First-principles data

Sr2FeNbO6 (space group C2/m)
functional: LDA
remark: not the ground state
DOS within ~0.2 eV of EF: 0.593 states/eV per atom
spin polarization near the Fermi level: -62.80 %
maximum atom-resolved spin moment: 1.254 μ_B

intermetallic MnNiGa₂ (space group P4/mmm), lattice parameters set to MnPdGa₂ values
functional: WC
DOS within ~0.2 eV of EF: 0.520 states/eV per atom
average band velocity magnitude at EF: 3.638 10⁵ m/s
spin polarization near the Fermi level: -8.90 %
maximum atom-resolved spin moment: 2.506 μ_B
magnetocrystalline anisotropy energy (positive for an easy axis): 0.128 meV atom⁻¹
MAE per unit volume (positive for easy-axis anisotropy): 1.501 MJ/m³

intermetallic Nb₆NiPt (space group Pm3̄)
functional: SG4
DOS within ~0.2 eV of EF: 1.132 states/eV per atom
modulus of rigidity (Hill average): 90.24 GPa
Young's modulus (Voigt–Reuss–Hill average): 236.9 GPa
elastic stiffness constant C11: 399.9 GPa
elastic stiffness constant C12: 116.4 GPa
elastic stiffness constant C44: 66.16 GPa

titanium nickel sulfide (Ti₃NiS₆) (space group R3̄), uniaxial strain ε = +1.5% along [11̄00]
functional: GFN1-xTB (tight binding)
remark: doubtful: it relaxed to a cell whose proportions differ from the given one's by over 8%
DOS within ~0.2 eV of EF: 2.116 states/eV per atom
strain energy per atom: 1.167 meV atom⁻¹
tension-positive uniaxial stress: 1.177 GPa